First-principles data

With HSE03, we obtain for the (010) surface of NbPd2 in Immm (5.9 Å film) a density of states within about 0.2 eV of the Fermi level of 0.824 states/eV per atom. Calculations on a (0001) film of V2Ru (about 13 Å thick ({111} on the underlying cubic axes), with Cr for the outermost V) with DFT (PBEsol) yield a density of states within about 0.2 eV of the Fermi level of 0.843 states/eV per atom. With DFT (PBEsol), we obtain for a (100) film of Ca2Ir2In (about 10 Å thick (on the ordered crystal's own axes)) a density of states within about 0.2 eV of the Fermi level of 0.512 states/eV per atom. With DFT (PBEsol), we obtain for the (11-20) surface of Nb4W2Mo3 in P-3m1 (6.8 Å film) a density of states within about 0.2 eV of the Fermi level of 1.072 states/eV per atom.